formula & space group & functional & result \\
\hline
La2NiGaSe5 & Cmc21 & DFT (r2SCAN) & volume 25 Å³ per atom \\
barium gallium germanide (Ba$_2$Ga$_7$Ge) & P$\bar{4}$m2 & DFT (r2SCAN) & electrons per atom (filled shells, Ge 4s) 1.5; band centre from the Fermi level (filled shells, Ge 4s) -8.21 eV; electrons per atom (filled shells, Ge 4p) 2.8; band centre from the Fermi level (filled shells, Ge 4p) -3.31 eV \\
LuAcS3 & Cmcm & DFT (r2SCAN) & nearest neighbours (Lu–S) 2.61 Å; nearest neighbours (Ac–S) 2.95 Å \\
La-Pd-In-Al compound LaPd$_4$In$_2$Al & R$\bar{3}$m & DFT (r2SCAN) & plasma frequency 5.20 eV; rms Fermi velocity 6.38 ×10⁵ m/s; resistivity times mean free path 12.4 ×10⁻¹⁶ Ω m²; lowest plasma frequency 3.68 eV; highest plasma frequency 5.81 eV; resistivity times mean free path along best axis 9.86 ×10⁻¹⁶ Ω m² \\
bismuth cobalt fluoride (BiCoF$_5$) & C2/c & r2SCAN+U & mean electron mass 43.00 electron masses \\
magnesium gold zinc phosphide (Mg$_3$Au$_2$Zn$_2$P$_4$) & P$\bar{3}$m1 & DFT (r2SCAN) & density 6.02 g/cm³ \\
potassium americium oxide (K$_4$AmO$_4$) & C2/m & DFT (r2SCAN) & volume 20 Å³ per atom \\
LiRuBr6 & C2/m & r2SCAN+rVV10 & energy of formation -0.6 eV per atom \\
BaMg8Zn4 & I4/mmm & DFT (r2SCAN) & states at the Fermi level per eV per atom of its element (Ba 5d) 1.17; states at the Fermi level per eV per atom of its element (Zn 3d) 0.005 \\
Sc-Zr-Al compound ScZrAl$_2$ & Pmmm & DFT (r2SCAN) & states at the Fermi level 0.66 per eV per atom \\
La-Mg compound La$_4$Mg & I4/m & DFT (r2SCAN) & interband ε2 (3 eV) 8.2; interband ε2 (5 eV) 2.9 \\
AsSe$_5$ & Cm & r2SCAN+rVV10 & field gradient Vzz (As) 3.11 ×10²¹ V/m²; field gradient's asymmetry (As) 0.90; quadrupole coupling size (As) 23.4 MHz; highest NQR line (As) 13.2 MHz \\